DFT results

formula  symmetry  system  method  remark  result
HfZrO4  #7  vacancy–silicon complex (VO–SiHf), polar orthorhombic phase, Hf and Zr in alternate (001) planes, charge +1, spin 1/2, on the O site with 2 Hf and 2 Zr at a mean 2.19 Å, about C1 symmetry, nucleus: Zr with 6 O at 2.04 to 2.26 Å, 3.49 Å from the atom with the most spin  HSE06 hybrid DFT  hardly checked against measurements for such a metal; this charge is never the stable one; much of the isotropic part may be the PAW potential's error; the isotropic part is numerically unsure by about 3 MHz; the orbital term is left out, and may be large; the isotropic part lacks core polarization  smallest-magnitude principal value of the ⁹¹Zr hyperfine tensor -36.3 MHz; intermediate-magnitude principal value of the ⁹¹Zr hyperfine tensor -45.8 MHz; A(⁹¹Zr) principal value (largest in magnitude) -80.6 MHz
reaction CH4* → CH3* + H* on Si-terminated tetragonal MoSi2(112) precovered with 6.5 CH3 per nm²  -  supercell area of 1.24 nm²  RPBE//rev-vdW-DF2  not checked against measurements; the surface itself rearranges; the layer rearranges into a higher form than its reference, and a lower one may exist; an adsorbed state may be short-lived; the layer has a lower arrangement that the search missed; may include a further rebuilding of the surface  reaction energy for separately adsorbed reactants and products 1.40 eV
hydroxylated (101) face of α-cristobalite SiO2 with 4.9 OH nm⁻² present as single silanols  -  band of the O-H stretch of weakly hydrogen-bonded OH bonded to Si (the higher in wavenumber of 2 such; 2 modes per cell) at the reacting site after the step O-Ru(C5H5)* + HCOOH → O-Ru(O2CH)* + CpH (earlier: RuCp2 binds at O-H and loses Cp as CpH), 1.6 nm² surface cell  DFT (PBEsol)  such values missed their lab check in r2SCAN+rVV10; the product may have lower forms  intensity-weighted band centre (harmonic) 3605 cm^-1
Al(C2H5)3 adsorbed on Al-terminated θ-CuAl2(001) precovered with 1.1 iPr-amd per nm²  -  1.83 nm² cell, iPr-amd: N,N'-diisopropylacetamidinate  rev-vdW-DF2  the surface itself rearranges; the layer rearranges into a higher form than its reference, and a lower one may exist  net atoms-in-molecules (AIM) charge of the adsorbate -0.33 e; Δφ on adsorption 0.08 eV; highest unscaled harmonic adsorbate frequency ω_max 2998 cm^-1
NiAl  #221  [210] tensile deformation with full transverse and shear relaxation  r2SCAN meta-GGA  -  strain energy at 15% tensile strain 80.5 meV per atom; strain energy at 17.5% tensile strain 102.8 meV per atom; strain energy at 20% tensile strain 127.0 meV per atom; strain energy at 22.5% tensile strain 153.3 meV per atom; strain energy at 25% tensile strain 182.4 meV per atom; strain energy at 27.5% tensile strain 214.4 meV per atom
an O vacancy with added H near the interface of amorphous Al2O3 on amorphous InGaZnO4  -  2.5 Å into the amorphous InGaZnO4 from interface 2  HSE06 hybrid DFT  one site in one model; the defect moves or rebonds away from this site; a lower state of another sort isn't counted; a lower structure may be missing; the passivant doesn't stay bonded at the defect; includes a wider rearrangement of the stack; not checked against measurements  hydrogen binding energy with respect to interstitial H 4.7 Å into amorphous InGaZnO4 (positive = bound), Fermi level at the valence-band maximum of amorphous InGaZnO4 -0.79 eV; binding energy (positive if bound) relative to interstitial H 4.7 Å into the amorphous InGaZnO4, Fermi level at mid-gap of amorphous InGaZnO4 -0.79 eV; E_B, positive when bound, relative to interstitial H 4.7 Å deep in amorphous InGaZnO4, E_F = E_CBM of amorphous InGaZnO4 -0.79 eV
β-Ga2O3(010) hydroxylated to 5.8 terminal OH and 5.8 bridging OH per nm²  -  etch step *Ga + *OH + HF(g) + H2O(g) → *Ga-F + H2O(g) + H2O(g) (HF turning OH into H2O, with H2O as the proton's relay), cell area 1.37 nm²  HSE06-D3(BJ)//r2SCAN+rVV10  -  calculated E_gap (thin slab, incl. surface states, before reaction) 4.62 eV; E_HOMO − E_vac of the slab before reaction -7.80 eV; position of the slab's lowest empty level prior to reaction, with the vacuum level set to zero -3.18 eV; calculated HOMO–LUMO gap of the thin slab after the step (including surface states, any gaseous product removed) 4.53 eV; highest occupied eigenvalue of the reacted slab, referenced to the vacuum level, with no gas-phase products present -8.06 eV; slab LUMO energy vs. vacuum after reaction, with any gas-phase product removed -3.53 eV
TiN(111) with a complete NH monolayer at the would-be N positions  -  Cl atom (in BCl2; bonded to B; accepting 2 H bonds from N; one of 2 alike) of the adsorbed product of the step N-H* + BCl3 → N-BCl2* + HCl, at a coverage of 1.08/nm²  PBEsol ΔSCF on r2SCAN+rVV10 geometries  its lab check passed, but had no case like this; an idealized termination; the product may have lower forms; the hole is probably overscreened in this small cell  Cl 2p3/2 binding energy (referenced to the Fermi level, calibrated to one measured line) 200.17 eV
2H-AlN  -  substitutional iridium on the aluminum site (IrAl), charge -2, spin 1, about C3v symmetry, nucleus: Al with 4 N at 1.87 to 1.90 Å, 5.16 Å from the atom with the most spin, mean of 6 alike  PBEsol on HSE06 geometries  the isotropic part lacks core polarization  isotropic hyperfine parameter a for ²⁷Al 1.55 MHz; ²⁷Al dipolar hyperfine coupling b (A_∥ = a_iso + 2b) 0.24 MHz
IrSi  #62  iron diffusion via vacancies, substitutional on the Ir site, paired with an Ir vacancy, b < a < c setting  PBEsol on r2SCAN geometries  not checked against measurements; an upper bound; activation energies built on it missed their lab check  migration barrier E_m (∥ [010]) 2.86 eV; upper bound on the migration barrier within the (100) plane 3.01 eV; upper bound on the migration barrier for three-dimensional diffusion 3.29 eV; maximum saddle-point energy of the dopant-moving jumps, with the lowest dopant–vacancy pair as zero 2.67 eV
RuSi  #221  aluminum diffusion via vacancies, substitutional on the Ru site, paired with V_Ru  r2SCAN meta-GGA  this method missed its lab check; may not be converged with the cell's size; an upper bound  E_a for diffusion at constant c_v 3.67 eV
pristine Ge(100) in the p(2×2) asymmetric-dimer structure  -  one impact of a neutral 15 eV Ar atom, normal-incidence trajectory, lateral offset 1.00 Å from Ge (1.6 Å below top) and 1.57 Å from Ge (3.0 Å below top), T = 0 K, depths from the top host atom (positive into the slab)  r2SCAN molecular dynamics  one trajectory, not a mean  shortest projectile–atom distance in the 1.3 fs snapshot 3.91 Å; shortest projectile–atom distance in the 8.9 fs snapshot 3.49 Å; shortest projectile–atom distance in the 16.6 fs snapshot 2.99 Å; shortest projectile–atom distance in the 24.4 fs snapshot 2.53 Å; shortest projectile–atom distance in the 33 fs snapshot 2.03 Å; shortest projectile–atom distance in the 39.2 fs snapshot 1.87 Å
4H-SiC  P63mc  Ti on Si's site next to interstitial O, 4H polytype, charge +1, spin 1/2, on the quasi-cubic site of Si, about Cs symmetry, nucleus: C with 4 Si at 1.88 to 1.89 Å, 2.9 Å from the atom with the most spin, mean of 2 alike  r2SCAN on HSE06 geometries  in a test radical the isotropic part was over 25% off the all-electron value  isotropic ¹³C hyperfine coupling constant 17.6 MHz; ¹³C anisotropic hyperfine parameter b (A∥ = a + 2b) 5.00 MHz
amorphous Ga-Zn-O with Ga:Zn = 2:1  -  O atom (bonded to 2 Ga and 1 Zn; to 3 Ga and 1 Zn without the defect; 2.04 Å from the defect) at an O vacancy (charge +2; the missing O was bonded to 2 Ga and 1 Zn; nearest metals Zn at 1.7 Å, Ga at 2.2 Å, Ga at 2.6 Å, Ga at 3.1 Å and Zn at 3.1 Å)  r2SCAN meta-GGA  such values missed their lab check; a learned potential made the glass; includes a lasting rearrangement of the glass; the sign means little, as η is near 1  electric quadrupole coupling constant C_Q of the O-17 nucleus 3.80 MHz; quadrupolar asymmetry 0.98
baddeleyite (ZrO2)  -  hydrogen–lanthanum complex (H_i–La_Zr), charge +1, spin 1/2, about C1 symmetry, nucleus: Zr with 7 O at 2.03 to 2.32 Å, 3.95 Å from the atom with the most spin  PBEsol on HSE06 geometries  a lower, rearranged state exists  ⁹¹Zr nuclear quadrupole coupling constant (NQCC) 23.7 MHz; Voronoi spin population of the atom 0.007 electrons
amorphous In-Ga oxide (In:Ga = 1:2)  -  Ga atom (bonded to 5 O; 3.33 Å from the defect) at interstitial H (charge -1; as H on metal; nearest metals Ga at 1.5 Å, Ga at 2.5 Å, Ga at 3.0 Å, Ga at 3.1 Å and Ga at 3.3 Å)  LAK on r2SCAN geometries  such values missed their lab check; a learned potential made the glass; usually not the lowest form at this charge  ⁷¹Ga quadrupole coupling constant (C_Q) -19.6 MHz